Calculated properties

crystal  space group  system  functional  a-axis phonon thermal conductivity κph [W/mK]  κph ∥ b [W/mK]  c-axis phonon thermal conductivity kph [W/mK]
monoclinic ZnMnP₂O₇  P2₁/c  at 300 kelvin  r2SCAN+U  3.3  2.9  3.2